Calculated properties

## HfF4(100) with one added HfF4 unit, reaction Hf(Me2amd)* + F* + H(Me2amd)(g) → Hf(Me2amd)2* + HF(g) (Me2amd = N,N'-dimethylacetamidinate) at the added Hf atom (originally bonded to 6 F), 1.52 nm² cell
ωB97M-V//r²SCAN+rVV10 results
remark: not checked against measurements
reaction energy of the ligand's uptake: -0.12 eV

## fluorinated (0001)-oriented alpha-phase Al2O3, fluorine areal density 10.2×10¹⁴ cm⁻², reaction Al(NMe2)2* + F* + Ga(NMe2)3(g) → Al(NMe2)3* + GaF(NMe2)2(g) at a top Al atom (originally bonded to 3 F and 3 O), after surface restructuring, in a cell of 1.37 nm²
RPBE//r²SCAN+rVV10 results
remark: not checked against measurements; a state may be metastable; the surface has many rebuilt forms, and lower ones may exist
reaction energy of the ligand's uptake: 1.42 eV

## glassy ZrF4, reaction Zr* + F* + Zn(C2H5)2(g) → Zr(C2H5)* + ZnF(C2H5)(g) at a top Zr atom (originally bonded to 6 F), A = 1.39 nm² per surface cell
ωB97M-V//r²SCAN+rVV10 results
remark: not checked against measurements; one site of one small amorphous model
reaction energy of the ligand's uptake: 1.08 eV

## sixfold-coordinated site on GaF3(01-12), reaction Ga* + F* + HBr(g) → GaBr* + HF(g) at a top Ga atom (originally bonded to 6 F), A = 2.01 nm² per surface cell
ωB97M-V//r²SCAN+rVV10 results
remark: not checked against measurements
reaction energy of the ligand's uptake: -0.37 eV

## fluorinated (-111) surface of monoclinic ZrO2 with 18.0 F atoms per nm², reaction Zr(CF3COO)* + F* + CF3COOH(g) → Zr(CF3COO)2* + HF(g) at a top Zr atom (originally bonded to 6 F; already out on the surface, 6.4 Å from its lattice site), after surface restructuring, in a cell of 1.33 nm²
r²SCAN+rVV10 results
remark: not checked against measurements; a state may be metastable; the surface has many rebuilt forms, and lower ones may exist; the surface is metastable, as it has a lower form
reaction energy of the ligand's uptake: -0.40 eV

## SnF4(001), reaction Sn(tfac)3* + F* + Htfac(g) → Sn(tfac)4* + HF(g) (tfac = trifluoroacetylacetonate) at a top Sn atom (originally bonded to 6 F), 1.65 nm² cell
rev-vdW-DF2//r²SCAN+rVV10 results
remark: not checked against measurements; a state is an ion pair, not a neutral adsorbed molecule; a state may be metastable; crowded by its periodic images
reaction energy of the ligand's uptake: 0.11 eV

## fluorine-terminated rutile SnO2(110) at 9.3 F nm⁻², reaction Sn(OiPr)2* + F* + iPrOH(g) → Sn(OiPr)3* + HF(g) at a top Sn atom (originally bonded to 5 O and 1 F), A = 1.29 nm² per surface cell
rev-vdW-DF2//r²SCAN+rVV10 results
remark: not checked against measurements; a state may be metastable; sensitive to the slab's thickness
reaction energy of the ligand's uptake: 0.47 eV

## (111) face of β-PbF2, reaction Pb(py)* + pyridine(g) → Pb(py)2* (py = pyridine) at a top Pb atom (originally bonded to 7 F), A = 1.35 nm² per surface cell
ωB97M-V//r²SCAN+rVV10 results
remark: not checked against measurements; a state may be metastable; crowded by its periodic images
reaction energy of the ligand's uptake: -0.80 eV